tetragonal HfSnO₄ in P4̄m2, No. 115, at 3 GPa by revTPSS => atomic volume 11.1 Å^3/atom